## RaCaCl4 in P2/c
r2SCAN+rVV10 results
CB effective mass m_e* at 9° from the a* direction: 0.41 m₀
electron effective mass m_e* at 9° from c: 0.42 m₀
electron effective mass along the b axis: 0.43 m₀